Computed values

| crystal | space group | case | experiment | theory | remark | result |
|---|---|---|---|---|---|---|
| NbWSe4 | P-3m1, #164 | Cr_W defect, substitution level 1/6 | - | rev-vdW-DF2 | - | DOS within ~0.4 eV of EF 0.424 states/eV per atom |
| B2 CoAl | Pm-3m, #221 | (1 1 0) slab, slab thickness = 8.0 Å | - | PBE | - | DOS within ~0.2 eV of EF 0.705 states/eV per atom |
| GeSb2STe3 | R3m | sheet, 1 layer | - | rev-vdW-DF2 | - | average nearest-neighbor distance 2.888 Å; thickness excluding van der Waals radii 10.61 Å; unit-cell parameter a 4.153 Å |
| Mo2Te3Se | - | 2D form | - | PBE | doubtful | work function Φ 4.4 eV |
| paraguanajuatite (Bi2Se3) | - | 2D form, 2L | - | PBE+D3(BJ) | - | cleavage energy Ecl 0.4 J m⁻² |
| rocksalt YN | - | - | - | WC | - | polycrystalline longitudinal sound velocity 7.577 km/s; vt (polycrystal) 4.642 km/s; Debye temperature from elastic constants 626.7 K |
| B2 HfCo | Pm-3m | W substituting for Hf, 1 in 16 | - | PBEsol | not the ground state | energy of substitution 1.6 eV |
| bct Sn | I4/mmm, #139 | (1 1 0) slab, slab thickness = 5.0 Å | - | LDA | - | DOS within ~0.2 eV of EF 0.397 states/eV per atom |
| Al2InGaO6 | R3, #146 | neutral v_O defect (3-fold site), cell size N_atoms = 40 | - | r²SCAN0 | - | calculated max. energy gap near EF 4.305 eV; calculated E_gap (HOMO-LUMO) 4.305 eV |
| Li4Zn3CdP4 | P-43m, #215 | - | - | PBE | - | E_form -0.5 eV atom⁻¹ |
| InAl2P3 | Cmc21 | (100) surface, 12.0 Å film | - | PBE | - | electron affinity χ 3.9 eV |
| NaNbO3 | R3c | - | NaNbO3 (Pbcm): band gap 3.4 eV (approximate typical value) | HSE06@PBE | - | calculated max. energy gap near EF 4.641 eV; calculated E_gap (HOMO-LUMO) 4.641 eV |